Compound	Space group	Theory	Calculated band gap [eV]	experiment
In₂Se₂S	R3̄m	DD-r2SCANH with spin-orbit coupling	0.98	-
MgNi2Pt9Zn4	Pmmm	DFT (r2SCAN)	0.00	-
AgZnInTe₃	Cm	hybrid DFT (HSE06)	1.01	-
NbS₂	P6̄2c	r2SCAN+rVV10	0.00	NbS2 (phase not stated): band gap = 0 eV (a metal, no gap)
TlZr₂AsS₂	P3̄m1	DFT (r2SCAN)	0.00	-
GaSi₃C₃N	Pmm2	G0W0 with spin-orbit coupling	2.63	-
Co₂Te₃O₁₂	Cmm2	hybrid DFT (HSE06)	1.70	-
orthorhombic CaHfO₃	-	hybrid DFT (HSE06)	6.17	-